Computed values

| Crystal | Theory | Remark | Energy of the interstitial N above the most stable state of N there [eV] |
|---|---|---|---|
| N diffusing along the (11-21)[1-100] STGB of hcp Ti | PBEsol | the same calculation in r2SCAN missed its lab check | 0.00 |